Q: What does DFT-PBEsol give for the (0001) surface of α-quartz SiO2 (space group P3221) (5.5 Å film)?
A: The conduction band minimum below the vacuum level is 4.74 eV.
Experimentally, SiO2 (amorphous) has an electron affinity of 0.9 eV (298 K).

Q: What does rigid-ion Morse (force field) give for Ba3SrZr2Sn2O12 (space group I4mm)?
A: The V/N is 14.3 Å³/atom.

Task: estimate the DFT-r2SCAN result for a (0 0 1)-oriented surface of orthorhombic Ta2WSi6 (space group C222, #21) (d_slab = 13.1 Å) (remark: doubtful: it includes the strain energy of another functional's geometry).
Answer: surface formation energy 2.34 J m-2

Q: What does DFT-PBEsol give for the (11-20) surface of HfNbC2 (space group P-6m2) (4.8 Å film)?
A: The surface formation energy is 3.61 J m-2.

Q: What does rSCAN give for the (11-20) surface of GaAlN2 (space group R3m) (4.7 Å film) (remark: doubtful: it includes the strain energy of another functional's geometry)?
A: The surface formation energy is 2.31 J m-2.

Q: What does DFT-PBE give for AgAlTe2 (space group P3m1)?
A: The average DOS within approximately ±0.2 eV of the Fermi level is 0.180 states/eV per atom and the mean carrier speed at the Fermi energy is 2.859 10⁵ m/s.

Q: What does DFT-r2SCAN give for a neutral Cd_Ge center in rhombohedral Cd2GeSiO6 (space group R3, #146) (40-site supercell)?
A: The avg. 1NN radial relaxation around the defect (+ outward, − inward) is 0.212 Å and the max. displacement of host atoms is 0.282 Å.

Task: estimate the DFT-r2SCAN result for a (10-10)-oriented surface of rhombohedral Li2HCl (space group R-3m, #166) (d_slab = 3.8 Å).
Answer: calculated band gap 3.75 eV

Task: estimate the DFT-PBEsol result for AlBP2 (space group P-4m2).
Answer: ω_max(Γ) of the simulation cell 665.5 1/cm

Q: What does DFT-PBE give for a (1 1 0)-oriented surface of tetragonal WSi2 (d_slab = 11.3 Å) (remark: doubtful: it includes the strain energy of another functional's geometry)?
A: The surface formation energy is 2.27 J m-2.

Q: What does LDA (VWN) give for hexagonal TaN (space group P-6m2, #187)?
A: The average DOS within approximately ±0.2 eV of the Fermi level is 0.040 states/eV per atom.

Task: estimate the RPBE result for a (11-20)-oriented surface of rhombohedral MgCd3SSe3 (space group R3m, #160) (d_slab = 8.5 Å).
Answer: IP 5.85 eV